Calculated properties

formula & symmetry & case & theory & result \\
\hline
wurtzite gallium nitride & - & interstitial Ti, charge +3, spin 1/2, about Cs symmetry, nucleus: Ga with 4 N at 1.84 to 2.04 Å and 1 Ti at 2.51 Å, 2.51 Å from the atom with the most spin, mean of 2 alike & HSE & nuclear quadrupole coupling constant (NQCC) of gallium-69 -51.3 MHz; nuclear quadrupole coupling asymmetry η 0.35; net unpaired spin inside the atomic Voronoi polyhedron 0.005 electrons; PAW-sphere s spin population of the atom -0.001 electrons; atomic d spin population ρd (PAW sphere) 0.003 electrons \\
IGZO & P2/m, #10 & Cr incorporated on the Ga sublattice, Ga and Zn ordered in rows, charge +1, spin 1, about Cs symmetry, nucleus: Ga with 4 O at 1.87 to 1.88 Å, 3.18 Å from the atom with the most spin & PBEsol on HSE06 geometries & nuclear quadrupole coupling constant (NQCC) of gallium-69 8.59 MHz; net unpaired spin inside the atomic Voronoi polyhedron 0.008 electrons \\